{"formula": "monoclinic V6C5", "sg": "C2/m", "case": "(110) surface, 12.5 Å film", "xc": "vdW-DF2", "electron work function [eV]": 4.0}
{"formula": "Mo4SSe3Te4", "sg": "P1", "case": "neutral Te vacancy (site 4 of 4), 24-site supercell", "xc": "HSE06", "theoretical largest E_g near the Fermi energy [eV]": 0.765, "theoretical occupied-unoccupied gap [eV]": 0.765}
{"formula": "In6N2AsPSb2", "sg": "Cm", "xc": "HSE06", "theoretical E_gap [eV]": 0.0}
{"formula": "Mg2In3GaO8", "sg": "R-3m", "case": "Pb-on-In substitution, substituted fraction x = 1/12", "xc": "r²SCAN", "a [Å]": 6.274, "lattice parameter c [Å]": 15.18, "avg. dopant–NN distance (6 neighbors) [Å]": 2.298, "relative change in volume per atom [%]": 1.198}
{"formula": "Ni2Mo3O8", "sg": "P63mc", "case": "neutral O vacancy (next to 3 Mo), 26-atom cell, from the pure elements", "xc": "r²SCAN", "formation enthalpy [eV]": 4.8}
{"formula": "(100) ScPt2Zn surface", "sg": "I-4m2", "case": "7.6 Å thin film", "xc": "LDA", "remark": "doubtful: it includes the strain energy of another functional's geometry", "specific surface energy [J/m2]": 2.0}
{"formula": "(11-20) KZnP surface", "sg": "P-6m2", "case": "6.0 Å thin film", "xc": "HSE06", "theoretical E_gap [eV]": 1.6}
{"formula": "(010) CaMnF6 surface", "sg": "C2/m", "case": "8.6 Å thin film", "xc": "LDA", "EA [eV]": 6.7}
{"formula": "Zr2ZnC", "case": "(001) thin film, film thickness ~9 Å, plane indexed on the ordered lattice, Hg replacing the outermost Zn atoms", "xc": "PBEsol", "average nearest-neighbor distance ⟨d_NN⟩ [Å]": 2.365, "thickness between the outermost atoms [Å]": 7.082, "nearest-neighbour separation between a substitutional atom and the host film [Å]": 2.885}
{"formula": "Y3RhGe3", "sg": "P-1", "case": "As-on-Ge substitution (next to 1 Ge, 3 Rh and 5 Y), substituted fraction x = 1/12", "xc": "PET-OMat-S (machine-learned potential)", "substitutional energy [eV]": -0.3}
{"formula": "BiAt", "sg": "C2/m", "case": "Sb-on-Bi substitution (3-fold site), substituted fraction x = 1/12", "xc": "LDA", "remark": "doubtful: it includes the strain energy of another functional's geometry", "substitutional energy [eV]": 0.0}
{"formula": "Ga2PAs", "case": "(110) thin film, thickness ≈ 10 Å", "xc": "LDA", "valence band maximum below the vacuum level [eV]": 5.0}